Calculated properties

According to LAK on r2SCAN geometries, a Zn atom (bonded to 4 O; 3.52 Å from the defect) at interstitial H (charge -1; as H on metal; nearest metals Ga at 1.6 Å, In at 2.1 Å, Zn at 2.6 Å, Zn at 3.2 Å and Zn at 3.3 Å) in a-InGaZnO4 cooled at a rate of 3 × 10¹² K/s (remark: such values missed their lab check; a learned potential made the glass; usually not the lowest form at this charge; includes a lasting rearrangement of the glass) has a C_Q (e²qQ/h) of ⁶⁷Zn of -22.4 MHz.